DFT results

C2 Re3 W1 (P6̄m2, hexagonal), (101̄2) surface; DFT-r2SCAN; surface energy: 3.9 J/m²
Bi1 Sc1 Se3 (Pnma, orthorhombic); r2SCAN+rVV10; density: 6.15 g/cm³; energy above competing phases: 17 meV/atom; cohesive energy: 4.16 eV/atom
As4 Co3 Sn3 (P2₁/c, monoclinic); r2SCAN+rVV10; formation energy: -0.1 eV per atom
K5Ag6TbCu2F32 (C2), (10-1) surface; DFT-r2SCAN; surface energy: 0.3 J/m²